tetragonal Rh12Zr3Sc (space group P4/mmm, No. 123), neutral Rh vacancy (VRh) (site 1 of 5), relative to the pure elements, supercell of 32 atoms
functional: r2SCAN+D3(BJ)
formation energy: 2.36 eV

cubic V6GeSb (space group Pm-3, No. 200), Si at the Sb position (Si_Sb), 1 of 4 replaced
functional: PBEsol
substitution energy: -1.10 eV

Pt3GeBi5, (10-10) thin film, film thickness ~11 Å, plane indexed on the ordered lattice
functional: r²SCAN
density of states within about 0.2 eV of the Fermi level: 0.447 states/eV per atom

rhombohedral Y8CSe3S4 (space group R-3m, No. 166), neutral antisite C on the S sublattice (CS) (site 2 of 2), relative to the pure elements, supercell of 32 atoms
functional: LDA
remark: doubtful: it includes the strain energy of another functional's geometry
formation energy: 3.56 eV

CaH2O2 (space group P-3m1), neutral H vacancy, 45-atom cell, from the pure elements
functional: optB88-vdW
remark: doubtful: it includes the strain energy of another functional's geometry
formation energy: 2.96 eV

rhombohedral InGeTe (space group R-3m, No. 166), 2D slab, 1-layer
functional: r2SCAN+D3(BJ)
formation energy: -0.22 eV per atom

tetragonal Rh4Sc4Y5 (space group I4/m, No. 87)
functional: PBEsol
volume: 22.0 Å³ per atom

monoclinic ZnMgSiO4 (space group C2/m, No. 12), neutral Si vacancy (VSi), 28 atoms per supercell
functional: r2SCAN+D3(BJ)
calculated widest gap near the Fermi level: 2.809 eV
calculated gap between filled and empty levels: 0.000 eV

Hf4AlGe7 (space group C2), neutral Hf-on-Al antisite, 48-atom cell, from the pure elements
functional: PET-MAD-S 1.6 (machine-learned potential)
formation energy: 1.16 eV

monoclinic Ga2FeY8 (space group C2/m, No. 12), (110) face, 4.8 Å thick layer
functional: r2SCAN+rVV10
surface energy: 1.03 J/m²

triclinic ordered W2SnTe0.5S3.5Se2 (space group P1, No. 1)
functional: rev-vdW-DF2
density: 7.030 g/cm³
mean distance to the nearest neighbour: 2.482 Å
lattice constant a: 6.634 Å
lattice constant b: 7.272 Å
lattice constant c: 9.556 Å
mean distance from S to its 3 nearest neighbours: 2.538 Å

trigonal PbSi5Ge6 (space group P3m1, No. 156), As at the Ge position (AsGe) (site 2 of 6), 1 of 18 replaced
functional: LDA
density of states within about 0.4 eV of the Fermi level: 0.206 states/eV per atom